We ran rev-vdW-DF2 on the dissociation step *RuO3(OH) → *RuO3 + *OH on the (0001) facet of Ru and found that its Ru-O distance in the transition state (breaking bond) is 2.74 Å, its magnitude of the transition state's imaginary frequency (rigid slab) is 105 cm-1, its net Bader charge on the adsorbate in the transition state is -1.54 e and its zero-point correction to the forward barrier is -0.01 eV.